{"compound": "iridium monosilicide", "space_group": "Pnma", "system": "Br_i, alternative low-energy site, Br kicks out a host Si atom and occupies its site, coordinated by 6 Ir and 2 Si, 0.14 Å from the nearest ideal Si position, with host Si displaced off-lattice", "method": "r2SCAN", "smallest ħω of the three localized Br modes in a rigid host lattice [meV]": 19, "ħω_2 of Br in the frozen host (ω_1 ≤ ω_2 ≤ ω_3) [meV]": 20, "highest vibrational mode energy ħω of Br (host atoms fixed) [meV]": 23}
{"compound": "scandium trialuminide", "space_group": "Pm-3m", "system": "Br_i, stablest site, Br sits on Al site and the ousted Al moves off-lattice, Br surrounded by 9 Al and 4 Sc atoms, host Al shifted off lattice sites", "method": "r2SCAN", "smallest ħω of the three localized Br modes in a rigid host lattice [meV]": 11, "ħω_2 of Br in the frozen host (ω_1 ≤ ω_2 ≤ ω_3) [meV]": 11, "highest vibrational mode energy ħω of Br (host atoms fixed) [meV]": 15}